{"compound": "SrCaPb", "space_group": "No. 62", "method": "HSE06 with spin-orbit coupling", "difference between the minimum direct gap and the fundamental gap (HSE06+SOC) [eV]": 0.01}